DFT results

DFT (r2SCAN) predicts that Ba3Ir4Zn4 [I-43m] has a density of states at the Fermi level with spin-orbit coupling of 0.07 per eV per atom. DFT (r2SCAN) gives PdGaSb [P4_2/mmc] a density of states at the Fermi level with spin-orbit coupling of 0.37 per eV per atom.